Relaxed structures from a DFT study of Hf(HN(CH3)2)(N(CH3)2)2Cp(NH) adsorbed on Hf/N-terminated HfN(100)

They can include metastable forms and reference structures, such as a clean host or a free molecule. Learned potentials proposed many of the starting structures, and made any amorphous part.

A slab (C11H25Hf61N64), relaxed in rev-vdW-DF2 with the first 60 atoms held:
161
Lattice="13.205 0 0 -6.2141 11.6514 0 0 0 27.5" pbc="T T F"
N 0.01 0 6
Hf 8.166 0.388 6
N 3.117 0.777 6
Hf 11.273 1.165 6
N 6.224 1.554 6
Hf 1.175 1.942 6
N 9.331 2.33 6
Hf 4.282 2.719 6
N -0.767 3.107 6
Hf 7.389 3.495 6
N 2.34 3.884 6
Hf 10.496 4.272 6
N 5.447 4.661 6
Hf 0.398 5.049 6
N 8.554 5.437 6
Hf 3.505 5.826 6
N -1.544 6.214 6
Hf 6.613 6.603 6
N 1.563 6.991 6
Hf -3.485 7.379 6
N 4.671 7.768 6
Hf -0.378 8.156 6
N 7.778 8.544 6
Hf 2.729 8.933 6
N -2.32 9.321 6
Hf 5.836 9.71 6
N 0.787 10.098 6
Hf -4.262 10.486 6
N 3.894 10.875 6
Hf -1.155 11.263 6
Hf 0.01 0 8.265
N 8.166 0.388 8.265
Hf 3.117 0.777 8.265
N 11.273 1.165 8.265
Hf 6.224 1.554 8.265
N 1.175 1.942 8.265
Hf 9.331 2.33 8.265
N 4.282 2.719 8.265
Hf -0.767 3.107 8.265
N 7.389 3.495 8.265
Hf 2.34 3.884 8.265
N 10.496 4.272 8.265
Hf 5.447 4.661 8.265
N 0.398 5.049 8.265
Hf 8.554 5.437 8.265
N 3.505 5.826 8.265
Hf -1.544 6.214 8.265
N 6.613 6.603 8.265
Hf 1.563 6.991 8.265
N -3.485 7.379 8.265
Hf 4.671 7.768 8.265
N -0.378 8.156 8.265
Hf 7.778 8.544 8.265
N 2.729 8.933 8.265
Hf -2.32 9.321 8.265
N 5.836 9.71 8.265
Hf 0.787 10.098 8.265
N -4.262 10.486 8.265
Hf 3.894 10.875 8.265
N -1.155 11.263 8.265
Hf 8.16 0.387 10.524
Hf 11.271 1.167 10.524
Hf 1.177 1.941 10.529
Hf 4.284 2.718 10.519
Hf 7.403 3.513 10.54
Hf 10.485 4.287 10.526
Hf 0.408 5.067 10.53
Hf 3.492 5.831 10.528
Hf 6.642 6.605 10.544
Hf -0.383 8.157 10.518
N 7.77 8.55 10.53
Hf 2.714 8.919 10.524
Hf 5.854 9.7 10.53
Hf -4.253 10.458 10.528
Hf -1.165 11.236 10.533
N 3.117 0.766 10.568
N 6.222 1.55 10.576
N 9.331 2.333 10.56
N -0.768 3.12 10.565
N 2.342 3.885 10.56
N 5.447 4.669 10.571
N 8.563 5.439 10.581
N -1.552 6.224 10.589
N 1.559 6.994 10.584
N 4.674 7.763 10.561
N -2.314 9.313 10.589
N 0.783 10.094 10.579
N 3.892 10.866 10.567
N -6.198 11.646 10.558
Hf -3.504 7.395 10.657
Hf 0.002 0.023 12.702
Hf 3.116 0.793 12.71
Hf 6.226 1.552 12.718
Hf 9.337 2.313 12.708
Hf -0.764 3.091 12.704
Hf 2.338 3.879 12.71
Hf 5.44 4.653 12.708
Hf -1.487 6.195 12.742
Hf 4.658 7.766 12.696
Hf 0.801 10.091 12.73
Hf 3.895 10.884 12.709
N 10.512 4.258 12.798
N 0.401 5.039 12.823
N 3.512 5.819 12.825
N 6.581 6.588 12.84
N -0.359 8.151 12.774
Hf 7.72 8.581 12.798
N 2.74 8.94 12.817
N 5.797 9.734 12.815
N -4.261 10.518 12.785
N -1.149 11.272 12.842
N 8.162 0.385 12.856
N 11.271 1.167 12.868
N 1.18 1.943 12.868
N 4.284 2.718 12.851
N 7.385 3.478 12.853
Hf 8.56 5.396 12.869
Hf 1.568 6.999 12.857
N -3.514 7.381 12.917
Hf -2.311 9.345 12.961
H 2.793 6.737 15.069
Hf -3.791 7.579 15.105
N -2.321 8.931 15.058
N 7.632 8.807 15.156
H 6.838 10.785 15.199
N 8.88 5.385 15.267
C 1.78 7.06 15.343
H -4.561 10.662 15.32
H 10.036 3.578 15.424
H -2.218 5.077 15.434
H 6.298 7.165 15.374
H 5.52 8.774 15.425
H 6.762 5.28 15.466
H -1.42 9.038 15.54
H 7.599 3.723 15.639
C 7.696 10.199 15.615
C 6.421 8.197 15.727
H 2.094 9.261 15.719
C 10.031 4.633 15.776
H 0.809 5.075 15.776
C 7.669 4.805 15.869
C 0.832 6.154 15.928
C 1.499 8.363 15.892
C 0.402 8.251 16.748
H 7.586 10.269 16.714
C -0.012 6.886 16.766
H 6.439 8.197 16.837
H 10.049 4.599 16.884
H 7.643 4.91 16.972
H -0.042 9.066 17.322
H -2.792 9.71 17.324
H -0.794 6.444 17.387
H -2.439 7.34 17.476
N -3.405 7.696 17.526
C -3.301 9.077 18.058
H 9.112 5.803 18.194
H -4.313 9.467 18.228
C 9.054 6.856 18.485
H 7.998 7.162 18.487
H -2.76 9.088 19.02
H 9.449 6.964 19.51

A slab (C11H25Hf61N64), relaxed in rev-vdW-DF2 with the first 60 atoms held:
161
Lattice="13.205 0 0 -6.2141 11.6514 0 0 0 27.5" pbc="T T F"
N 0.01 0 6
Hf 8.166 0.388 6
N 3.117 0.777 6
Hf 11.273 1.165 6
N 6.224 1.554 6
Hf 1.175 1.942 6
N 9.331 2.33 6
Hf 4.282 2.719 6
N -0.767 3.107 6
Hf 7.389 3.495 6
N 2.34 3.884 6
Hf 10.496 4.272 6
N 5.447 4.661 6
Hf 0.398 5.049 6
N 8.554 5.437 6
Hf 3.505 5.826 6
N -1.544 6.214 6
Hf 6.613 6.603 6
N 1.563 6.991 6
Hf -3.485 7.379 6
N 4.671 7.768 6
Hf -0.378 8.156 6
N 7.778 8.544 6
Hf 2.729 8.933 6
N -2.32 9.321 6
Hf 5.836 9.71 6
N 0.787 10.098 6
Hf -4.262 10.486 6
N 3.894 10.875 6
Hf -1.155 11.263 6
Hf 0.01 0 8.265
N 8.166 0.388 8.265
Hf 3.117 0.777 8.265
N 11.273 1.165 8.265
Hf 6.224 1.554 8.265
N 1.175 1.942 8.265
Hf 9.331 2.33 8.265
N 4.282 2.719 8.265
Hf -0.767 3.107 8.265
N 7.389 3.495 8.265
Hf 2.34 3.884 8.265
N 10.496 4.272 8.265
Hf 5.447 4.661 8.265
N 0.398 5.049 8.265
Hf 8.554 5.437 8.265
N 3.505 5.826 8.265
Hf -1.544 6.214 8.265
N 6.613 6.603 8.265
Hf 1.563 6.991 8.265
N -3.485 7.379 8.265
Hf 4.671 7.768 8.265
N -0.378 8.156 8.265
Hf 7.778 8.544 8.265
N 2.729 8.933 8.265
Hf -2.32 9.321 8.265
N 5.836 9.71 8.265
Hf 0.787 10.098 8.265
N -4.262 10.486 8.265
Hf 3.894 10.875 8.265
N -1.155 11.263 8.265
Hf 8.168 0.382 10.517
Hf 11.271 1.163 10.527
Hf 1.177 1.944 10.53
Hf 4.28 2.724 10.523
Hf 7.396 3.514 10.519
Hf 10.493 4.301 10.533
Hf 0.379 5.057 10.537
Hf 3.509 5.82 10.534
Hf 6.637 6.611 10.527
Hf -0.411 8.145 10.519
Hf 2.727 8.933 10.528
Hf 5.852 9.698 10.531
Hf -4.254 10.456 10.515
Hf -1.17 11.237 10.523
N 3.115 0.769 10.569
N 6.223 1.55 10.575
N 9.331 2.339 10.56
N -0.774 3.111 10.566
N 2.334 3.888 10.567
N 5.454 4.668 10.567
N 8.56 5.451 10.587
N -1.544 6.215 10.573
N 1.554 6.991 10.573
N 4.677 7.764 10.566
N 7.777 8.545 10.564
N -2.321 9.319 10.565
N 0.778 10.088 10.568
N 3.9 10.867 10.562
N -6.196 11.644 10.568
Hf -3.483 7.384 10.702
Hf 0.001 0.012 12.708
Hf 3.112 0.793 12.707
Hf 6.225 1.547 12.707
Hf 9.338 2.298 12.696
Hf -0.764 3.091 12.711
Hf 2.343 3.882 12.717
Hf 5.438 4.66 12.725
Hf 1.576 6.987 12.713
Hf 4.658 7.763 12.711
Hf 0.805 10.098 12.706
Hf 3.891 10.872 12.711
N 8.162 0.383 12.849
N 7.379 3.459 12.771
N 10.491 4.242 12.822
N 0.41 5.038 12.835
Hf 8.509 5.394 12.838
N 6.589 6.599 12.8
N -0.351 8.152 12.776
N 5.82 9.719 12.82
N -4.275 10.516 12.766
N -1.144 11.281 12.819
N 11.271 1.157 12.866
N 1.176 1.94 12.866
N 4.288 2.715 12.857
N 3.504 5.823 12.87
Hf -1.532 6.191 12.873
Hf 7.751 8.557 12.852
N 2.726 8.93 12.864
Hf -2.301 9.355 12.931
N -3.489 7.385 12.995
H 8.882 4.124 14.852
N -2.4 9.189 15.019
H 6.218 3.841 15.056
N -1.5 6.23 15.223
Hf -3.463 7.505 15.18
N 7.75 8.676 15.183
H 5.618 8.634 15.311
H 6.877 10.627 15.282
H 10.936 4.246 15.4
H -0.481 4.361 15.407
C 8.222 4.801 15.415
H 0.625 6.415 15.401
H 6.426 7.022 15.36
H -0.297 7.969 15.389
H -4.521 10.57 15.359
C 6.842 4.512 15.656
C -1.423 4.855 15.74
C -0.31 6.929 15.734
C 6.508 8.067 15.677
H -1.96 9.816 15.693
C 7.763 10.06 15.666
C 8.699 5.52 16.567
H -0.274 6.92 16.843
H 6.453 8.091 16.784
H 7.669 10.107 16.773
H -1.401 4.832 16.85
C 6.479 5.063 16.895
H 9.75 5.54 16.853
H 5.481 5.044 17.332
H -3.371 10.222 17.343
C 7.615 5.666 17.464
N -3.345 8.13 17.71
H 8.843 8.09 17.851
H -1.806 9.558 17.878
C -2.896 9.503 18.015
H 7.643 6.15 18.442
H -1.647 7.151 18.49
H -3.158 6.213 18.631
C -2.725 7.215 18.694
H -3.122 9.776 19.062
H -2.857 7.586 19.727

A slab (C11H25Hf61N64), relaxed in rev-vdW-DF2 with the first 60 atoms held:
161
Lattice="13.205 0 0 -6.2141 11.6514 0 0 0 27.5" pbc="T T F"
N 0.01 0 6
Hf 8.166 0.388 6
N 3.117 0.777 6
Hf 11.273 1.165 6
N 6.224 1.554 6
Hf 1.175 1.942 6
N 9.331 2.33 6
Hf 4.282 2.719 6
N -0.767 3.107 6
Hf 7.389 3.495 6
N 2.34 3.884 6
Hf 10.496 4.272 6
N 5.447 4.661 6
Hf 0.398 5.049 6
N 8.554 5.437 6
Hf 3.505 5.826 6
N -1.544 6.214 6
Hf 6.613 6.603 6
N 1.563 6.991 6
Hf -3.485 7.379 6
N 4.671 7.768 6
Hf -0.378 8.156 6
N 7.778 8.544 6
Hf 2.729 8.933 6
N -2.32 9.321 6
Hf 5.836 9.71 6
N 0.787 10.098 6
Hf -4.262 10.486 6
N 3.894 10.875 6
Hf -1.155 11.263 6
Hf 0.01 0 8.265
N 8.166 0.388 8.265
Hf 3.117 0.777 8.265
N 11.273 1.165 8.265
Hf 6.224 1.554 8.265
N 1.175 1.942 8.265
Hf 9.331 2.33 8.265
N 4.282 2.719 8.265
Hf -0.767 3.107 8.265
N 7.389 3.495 8.265
Hf 2.34 3.884 8.265
N 10.496 4.272 8.265
Hf 5.447 4.661 8.265
N 0.398 5.049 8.265
Hf 8.554 5.437 8.265
N 3.505 5.826 8.265
Hf -1.544 6.214 8.265
N 6.613 6.603 8.265
Hf 1.563 6.991 8.265
N -3.485 7.379 8.265
Hf 4.671 7.768 8.265
N -0.378 8.156 8.265
Hf 7.778 8.544 8.265
N 2.729 8.933 8.265
Hf -2.32 9.321 8.265
N 5.836 9.71 8.265
Hf 0.787 10.098 8.265
N -4.262 10.486 8.265
Hf 3.894 10.875 8.265
N -1.155 11.263 8.265
Hf 8.163 0.388 10.528
Hf 11.289 1.152 10.523
Hf 1.188 1.906 10.518
Hf 4.269 2.694 10.534
Hf 7.385 3.499 10.524
Hf 10.493 4.271 10.528
Hf 0.398 5.045 10.528
Hf 3.512 5.824 10.524
Hf 6.618 6.614 10.542
Hf -3.492 7.404 10.529
Hf -0.398 8.164 10.521
Hf 2.731 8.929 10.531
Hf 5.859 9.715 10.532
Hf -1.192 11.259 10.519
N 0.011 0 10.566
N 3.119 0.78 10.578
N 6.215 1.545 10.571
N 9.334 2.326 10.568
N -0.76 3.096 10.569
N 2.338 3.872 10.573
N 5.442 4.652 10.557
N 8.556 5.447 10.57
N -1.549 6.216 10.557
N 1.557 6.991 10.564
N 4.678 7.774 10.557
N 7.785 8.556 10.621
N -2.321 9.323 10.563
N 0.775 10.099 10.57
Hf -4.256 10.497 10.637
N 3.897 10.871 10.559
Hf 6.235 1.558 12.708
Hf 9.326 2.329 12.713
Hf -0.777 3.114 12.709
Hf 2.338 3.893 12.707
Hf 5.454 4.668 12.716
Hf 8.559 5.42 12.72
Hf -1.541 6.204 12.706
Hf 1.561 6.985 12.705
Hf 4.649 7.76 12.714
Hf 0.796 10.093 12.71
Hf 3.884 10.872 12.705
N 11.258 1.171 12.797
N 1.171 1.956 12.768
N 4.286 2.724 12.82
N 3.498 5.815 12.838
N -3.478 7.351 12.796
N -0.366 8.146 12.793
Hf 7.756 8.506 12.838
Hf -2.312 9.296 12.844
N 5.806 9.7 12.805
N -1.139 11.266 12.768
Hf 6.976 11.647 12.849
N 8.16 0.388 12.863
N 7.384 3.492 12.858
N 10.495 4.266 12.863
N 0.4 5.043 12.864
N 6.604 6.593 12.875
N 2.721 8.927 12.865
Hf 3.117 0.771 13.021
N -4.262 10.485 13.015
N 13.112 0.14 15.098
N 3.003 0.569 15.088
H -0.871 2.135 15.138
H 5.249 4.853 15.114
H -1.219 7.344 15.119
N -2.158 9.267 15.094
H -0.028 9.498 15.135
H 10.975 0.101 15.153
H 4.12 7.043 15.175
H 0.928 1.979 15.318
H -3.016 7.338 15.309
H 5.578 10.15 15.297
H -0.998 11.021 15.317
Hf -4.253 10.49 15.393
C -0.035 1.523 15.575
H 6.604 6.98 15.561
C -2.095 7.879 15.568
C -0.957 9.956 15.573
C 5.64 11.209 15.581
H 3.361 1.157 15.844
H 6.848 4.694 15.942
C 5.85 5.144 16.03
C 4.662 7.237 16.14
N 5.943 6.567 16.233
H 4.782 8.322 16.262
H -0.181 1.6 16.67
H -1.941 7.809 16.661
H -0.822 9.862 16.668
H 5.527 11.29 16.678
H 5.317 4.665 16.867
H 3.986 6.878 16.933
H 8.839 7.764 17.206
H 6.578 9.173 17.229
C -4.437 8.832 17.391
C 7.569 9.58 17.397
C -3.375 9.715 17.706
C -5.311 10.922 17.715
H 0.204 0.09 17.838
H -2.331 9.448 17.824
C -3.911 11.011 17.89
H 2.863 0.254 18.153

A slab (C11H25Hf61N64), relaxed in rev-vdW-DF2 with the first 60 atoms held:
161
Lattice="13.205 0 0 -6.2141 11.6514 0 0 0 27.5" pbc="T T F"
N 0.01 0 6
Hf 8.166 0.388 6
N 3.117 0.777 6
Hf 11.273 1.165 6
N 6.224 1.554 6
Hf 1.175 1.942 6
N 9.331 2.33 6
Hf 4.282 2.719 6
N -0.767 3.107 6
Hf 7.389 3.495 6
N 2.34 3.884 6
Hf 10.496 4.272 6
N 5.447 4.661 6
Hf 0.398 5.049 6
N 8.554 5.437 6
Hf 3.505 5.826 6
N -1.544 6.214 6
Hf 6.613 6.603 6
N 1.563 6.991 6
Hf -3.485 7.379 6
N 4.671 7.768 6
Hf -0.378 8.156 6
N 7.778 8.544 6
Hf 2.729 8.933 6
N -2.32 9.321 6
Hf 5.836 9.71 6
N 0.787 10.098 6
Hf -4.262 10.486 6
N 3.894 10.875 6
Hf -1.155 11.263 6
Hf 0.01 0 8.265
N 8.166 0.388 8.265
Hf 3.117 0.777 8.265
N 11.273 1.165 8.265
Hf 6.224 1.554 8.265
N 1.175 1.942 8.265
Hf 9.331 2.33 8.265
N 4.282 2.719 8.265
Hf -0.767 3.107 8.265
N 7.389 3.495 8.265
Hf 2.34 3.884 8.265
N 10.496 4.272 8.265
Hf 5.447 4.661 8.265
N 0.398 5.049 8.265
Hf 8.554 5.437 8.265
N 3.505 5.826 8.265
Hf -1.544 6.214 8.265
N 6.613 6.603 8.265
Hf 1.563 6.991 8.265
N -3.485 7.379 8.265
Hf 4.671 7.768 8.265
N -0.378 8.156 8.265
Hf 7.778 8.544 8.265
N 2.729 8.933 8.265
Hf -2.32 9.321 8.265
N 5.836 9.71 8.265
Hf 0.787 10.098 8.265
N -4.262 10.486 8.265
Hf 3.894 10.875 8.265
N -1.155 11.263 8.265
Hf 8.18 0.407 10.531
Hf 11.267 1.191 10.527
Hf 1.162 1.946 10.52
Hf 4.29 2.715 10.525
Hf 7.421 3.506 10.516
Hf 0.369 5.044 10.533
Hf 3.505 5.833 10.523
Hf 6.632 6.594 10.525
Hf -3.476 7.347 10.521
Hf -0.389 8.131 10.536
Hf 2.73 8.931 10.526
Hf 5.833 9.714 10.53
Hf -4.259 10.486 10.532
Hf -1.153 11.261 10.524
N 0.004 0.003 10.568
N 3.114 0.78 10.56
N 6.237 1.56 10.564
N 9.333 2.334 10.56
N -0.776 3.111 10.589
N 2.334 3.885 10.562
N 5.457 4.66 10.569
N 8.552 5.44 10.566
N -1.548 6.209 10.57
N 1.556 6.984 10.565
N 4.679 7.766 10.57
N 7.785 8.54 10.574
N -2.321 9.308 10.569
N 0.788 10.096 10.573
N 3.896 10.884 10.565
Hf 10.493 4.274 10.706
Hf 3.129 0.775 12.706
Hf 6.213 1.547 12.707
Hf 2.371 3.889 12.697
Hf 5.434 4.659 12.705
Hf 1.579 6.992 12.711
Hf 4.667 7.771 12.718
Hf 7.773 8.564 12.71
Hf -2.318 9.335 12.713
Hf 0.789 10.095 12.711
Hf 3.899 10.862 12.712
Hf -6.201 11.647 12.725
N 8.157 0.37 12.819
N 11.279 1.141 12.803
N 1.214 1.932 12.773
Hf -0.723 3.063 12.837
N 7.362 3.484 12.765
N 0.429 5.045 12.825
N 6.594 6.618 12.822
N -3.486 7.407 12.775
N -0.368 8.167 12.834
Hf 9.323 2.304 12.851
N 4.291 2.719 12.861
Hf 8.519 5.458 12.933
N 3.512 5.828 12.859
Hf -1.522 6.224 12.872
N 2.727 8.934 12.859
N 5.836 9.709 12.864
N -4.257 10.489 12.87
N -1.148 11.26 12.858
N 10.491 4.269 12.997
H 0.547 3.45 14.853
N 8.683 5.351 15.02
H 0.843 0.787 15.072
N 9.209 2.296 15.183
Hf 10.37 4.295 15.181
N -1.568 6.266 15.222
H 9.279 0.164 15.303
H 7.266 1.405 15.269
H 10.879 0.994 15.366
C -0.122 2.788 15.424
H 7.307 3.212 15.358
H 0.42 5.508 15.403
H 0.296 7.295 15.405
H -3.313 7.459 15.387
H -1.766 8.393 15.385
C 9.831 1.061 15.676
C 0.175 1.413 15.674
C 7.823 2.294 15.661
H 8.051 5.783 15.694
C -0.194 6.353 15.74
C -2.272 7.456 15.727
C -0.845 3.269 16.572
H 9.799 1 16.783
H 7.774 2.192 16.767
H -2.257 7.5 16.836
C -0.373 1.054 16.916
H -0.871 4.321 16.853
H -0.172 6.378 16.851
H 7.65 4.344 17.336
H 12.857 0.059 17.359
C -0.983 2.19 17.477
N 9.74 4.409 17.708
H 9.799 3.393 17.851
H 8.283 5.92 17.875
C 8.358 4.832 18.011
H 11.739 2.223 18.455
H -2.521 6.128 18.483
H -1.553 4.637 18.627
C -2.564 5.05 18.69
H 8.087 4.599 19.056
H 10.274 4.913 19.723
